Calculated properties

## LiBi3O4Br2 in No. 38
r2SCAN results
formation energy: -1.4 eV per atom

## zinc nitride fluoride in No. 122
r2SCAN results
formation energy: -1.0 eV per atom

## Mn3Cr3W2O16 in No. 1
r²SCAN+U results
formation energy: -2.1 eV per atom

## La2CeSi2 in P4/mbm
r2SCAN results
formation energy: -0.7 eV per atom